{"compound": "Fe2Rh intermetallic", "space_group": "I4/mmm, No. 139", "method": "DFT (r2SCAN)", "formation energy [eV per atom]": -0.19}
{"compound": "Ca6Mg2N", "space_group": "Fm-3m", "method": "DFT (r2SCAN)", "magnetic moment [Bohr magnetons per atom]": 0.11}
{"compound": "MgZn3W4O16 (magnesium zinc tungsten oxide)", "space_group": "P2, No. 3", "method": "DFT (r2SCAN)", "mean atoms-in-molecules (AIM) charge on Mg [e]": 1.78, "mean atoms-in-molecules (AIM) charge on Zn [e]": 1.46, "mean atoms-in-molecules (AIM) charge on W [e]": 3.12, "mean atoms-in-molecules (AIM) charge on O [e]": -1.16}
{"compound": "C4H5CuN2S3", "space_group": "P21/c", "method": "r2SCAN+rVV10", "density of states effective mass of holes [m_0]": 2.0, "Nv at room temperature [per cm³]": 7.1e+19, "energy separation ΔE to the next valence band [eV]": 0.00}